1. NH2-terminated α-cristobalite SiO2(101) (4.9 NH2/nm²), band of the N-H stretch of weakly hydrogen-bonded NH bonded to two Si (one mode per cell) at the reacting site after the step N-H* + SiMe3(NMe2) → N-SiMe3* + HNMe2, simulation cell of 1.6 nm²: GGA-PBEsol (remark: one of several forms of this termination; the product may have lower forms) mean internuclear distance r of the bonds taking part in the stretch 1.040 angstrom
2. gaseous NiHCl(PF3)3: ωB97X-D3(BJ) net dipole moment 3.03 D